First-principles data

With ωB97M-V/C-PCM//B3LYP-D4, we obtain for the aqueous-phase reaction of HF, aided by H₃O⁺, with the silicon nitride model compound SiH(OH)₂-NHSiH₃ to break the Si–N bond (3 further explicit waters, etchant at 1 mol/L, its parts already together, associative path) (remark: this method missed its lab check) a Gibbs free energy of association of the separated reactants into the reactant complex at 25 °C of 7.9 kJ mol⁻¹.
With LDA, we obtain for an R-type WSi₂N₄ bilayer with AbBcBbA BcCaCcB stacking (under a vertical pressure of 8 GPa, sites lettered from the bottom, anions in capitals) (remark: not checked against measurements) an interlayer spacing d (between the facing atomic planes) of 2.542 Å, a Δφ (electrostatic potential in vacuum, above minus below) of 399.5 mV, a rigid-layer shear mode frequency of 27.5 1/cm, a rigid-layer breathing mode frequency of 52.3 1/cm and a ΔV (electrostatic potential averaged over atomic sites, top layer − bottom layer) of 389.2 mV.
Calculations on the Mo(110)/w-Al₀.₆₇Sc₀.₃₃N(0001)/Mo(110) capacitor in short circuit (8 cation planes thick, ordered alloy with zigzag chains of the rarer cation, bcc Mo strained to fit the film, single domain, with Mg in place of all the outermost cations at its top interface, polarized toward the top interface, planes counted from the interface that the polarization points away from) with r2SCAN+rVV10 (remark: not checked against measurements; an interface reacted) yield a Bader charge averaged over the cations in cation plane 1 of 2.20 e, a Bader charge averaged over the cations in cation plane 2 of 2.24 e, a Bader charge averaged over the cations in cation plane 3 of 2.24 e, a Bader charge averaged over the cations in cation plane 4 of 2.24 e, a Bader charge averaged over the cations in cation plane 5 of 2.24 e and a Bader charge averaged over the cations in cation plane 6 of 2.23 e.
With HSE06, we obtain for the As-Hf pair (As_Si–Hf_Si) in α-quartz SiO₂ (charge 0, spin 1/2, about C1 symmetry, nucleus: Si with 4 O at 1.61 to 1.62 Å, 3.11 Å from the atom with the most spin) (remark: this charge is never the stable one; the isotropic part lacks core polarization) a ²⁹Si isotropic hyperfine coupling constant of -16.8 MHz and a b(²⁹Si) (A∥ = a + 2b) of -2.80 MHz.
Calculations on a short-circuited Ir(111)/Hf₀.₅Zr₀.₅O₂(111)/Ir(111) capacitor with the film in the ferroelectric Pca2_1 phase (6 cation planes thick, ordered alloy, fcc Ir strained to fit the film, abrupt single-domain model, polarization counted from cubic fluorite, with 1/2 O added and 1/2 H added for each outermost cation at its top interface, polarized away from the top interface, planes counted from the interface that the polarization points away from) with r2SCAN+rVV10 (remark: not checked against measurements) yield a DOS at the Fermi level in cation layer 1 of 0.015 per eV per cation, a DOS at the Fermi level in cation layer 2 of 0.00072 per eV per cation, a DOS at the Fermi level in cation layer 3 of 5.1e-05 per eV per cation, a DOS at the Fermi level in cation layer 4 of 0.00015 per eV per cation, a DOS at the Fermi level in cation layer 5 of 0.0033 per eV per cation and a DOS at the Fermi level in cation layer 6 of 0.059 per eV per cation.
With r2SCAN, we obtain for titanium aluminum carbide (Ti₂AlC) in P6₃/mmc, No. 194 (MAX-phase structure, in tension along [2-1-10], other stresses relaxed) a spacing of the Al-Al neighbours stretched most by the load at 0% strain in tension of 3.055 Å, a spacing of the Al-Al neighbours stretched most by the load at 1% strain in tension of 3.085 Å, a spacing of the Al-Al neighbours stretched most by the load at 2.5% strain in tension of 3.131 Å, a spacing of the Al-Al neighbours stretched most by the load at 5% strain in tension of 3.207 Å, a spacing of the Al-Al neighbours stretched most by the load at 7.5% strain in tension of 3.284 Å and a spacing of the Al-Al neighbours stretched most by the load at 10% strain in tension of 3.360 Å.
Calculations on RhCl(CO)₂ adsorbed on (110)-oriented, Al/Rh-terminated RhAl after prior adsorption of 5.9 CH₃ per nm² (1.01 nm² cell) with r2SCAN+rVV10//rev-vdW-DF2 (remark: the same calculation in rev-vdW-DF2 missed its lab check on clean surfaces; it may split as it lands) yield a chemisorption or physisorption energy (negative if bound) of -2.78 eV.
Calculations on bilayer MoSSe along the AbA BcB → AbA CaC sliding path (bottom layer Se-Mo-S, top layer S-Mo-Se, read upward) (at +4% biaxial strain, sites lettered from the bottom, anions in capitals) with r2SCAN+rVV10 (remark: not checked against measurements) yield an energy per unit length of a shear soliton (FK model) of 0.851 eV/nm, a tensile domain wall energy γDW from the Frenkel-Kontorova model of 1.389 eV/nm and a width of a tensile domain wall in the Frenkel–Kontorova model of 5.62 nm.
Calculations on a Zn atom (bonded to 4 O; to 5 O without the defect; 2.61 Å from the defect) at an O vacancy (charge 0; the missing O was bonded to 1 Ga and 3 Zn; nearest metals Zn at 1.5 Å, Ga at 2.2 Å, Zn at 2.4 Å, Zn at 2.6 Å and Ga at 3.1 Å) in amorphous In-Ga-Zn oxide (In:Ga:Zn = 1:3:6) with r2SCAN (remark: not checked against measurements; a learned potential made the glass; it may ionize in a larger cell; with the core hole its sign may differ) yield a Zn 1s BE shift (initial state only) vs. mean Zn BE of the defect-free film of 0.42 eV and an initial-state Zn 1s core-level shift (CLS) from the same atom's binding energy in the pristine structure of 0.31 eV.
Calculations on a C atom (bonded to O and 2 C, and to O of the surface) of intact adsorbed hexafluoroacetylacetone (enol) on hydroxylated hexagonal La2O3(0001), with 10.0 OH per nm² (coverage 0.83 per nm²) with r2SCAN on r2SCAN+rVV10 geometries (remark: one of several forms of this termination; the surface is metastable, as it has a lower form; a bond of the surface opens; a little less sure, as it converged slowly) yield a final-state Bader charge of C, including the core-hole charge of 0.02 e and an adsorbate Bader electron gain in the core-hole state (overstates charge transfer) of 0.65.
With RPBE//rev-vdW-DF2, we obtain for the reaction Ni(tmeda)Cl2* → Ni(CH3N(CH2)CH2CH2N(CH3)CH3)Cl2* + H* on Al-terminated Ni2Al3(10-11) (tmeda: tetramethylethylenediamine) (remark: may be bound too weakly, as this method favours another spin; it probably has a faster way to split) an energy barrier for the surface reaction from the adsorbed initial state of 1.49 eV and a transition-state energy relative to the gas-phase reactant of -1.60 eV.
With HSE06 on r2SCAN geometries, we obtain for an interstitial Sc impurity in carbon-doped silicon oxide (SiCOH) with 2 CH3 per 3 Si (mean over cells' lowest sites) (remark: not checked against measurements; the glass is a bond-switching model) a (2+/+) double donor level above the valence band of 2.80 eV and a (+/0) donor level above the valence band of 5.18 eV.
Calculations on a Fe interstitial (Feᵢ) in α-Al₂O₃ in R-3c, No. 167 (net spin 2 μB at charge +4 and 1 μB at charge +3) with r2SCAN (remark: an unsure charge correction; one charge would lose its carrier to a band; this method missed its lab check) yield a (4+/3+) transition level above the valence band of -0.18 eV and a (4+/3+) transition level below the conduction band of 7.34 eV.
Calculations on substitutional Be on the In site (Be_In) in bixbyite In₂O₃ in Ia-3, No. 206 (charge 0, spin 1/2, on the In site with 6 O at a mean 2.19 Å, about C1 symmetry, nucleus: In with 6 O at 2.09 to 2.21 Å, 2.18 Å from the atom with the most spin) with r2SCAN on HSE06 geometries (remark: a lower, rearranged state exists; the isotropic part lacks core polarization) yield an A_iso(¹¹⁵In) of -114 MHz and an anisotropic ¹¹⁵In hyperfine interaction constant b (A∥ = a + 2b) of -3.53 MHz.
With HSE06, we obtain for the Ba-F pair (Ba_Hf–Fᵢ) in baddeleyite-type HfO₂ (charge 0, spin 1/2, about C1 symmetry, nucleus: Ba with 1 F at 2.40 Å and 7 O at 2.41 to 2.70 Å, part of the defect, 2.43 Å from the atom with the most spin) (remark: a lower, rearranged state exists) a quadrupole coupling constant eQV_zz/h of ¹³⁷Ba of 96.3 MHz, a quadrupolar asymmetry parameter ηQ of 0.79, a site spin magnetisation (Voronoi-cell integration) of 0.035 electrons, a site-projected net spin of s character (PAW sphere) of 0.002 electrons, a local p-channel spin population (PAW-sphere projection) of 0.030 electrons and a d contribution to the site's PAW-sphere spin magnetisation of 0.005 electrons.
With ωB97M-V/C-PCM//B3LYP-D4, we obtain for aqueous-phase Si-N cleavage by HF + HCl in Si(NHSiH₃)(OH)₂-NHSiH₃ (SiN cluster model) (3 further explicit waters, etchant at 1 mol/L, its parts already together, associative path) (remark: this method missed its lab check; the change with temperature is unreliable; ωB97M-V's Si-N barriers are far below those from measured etch rates) a log10 of the pseudo-first-order Eyring rate constant per bond in s⁻¹ at 80 °C and 1 mol/L preassociated etchant of 8.2.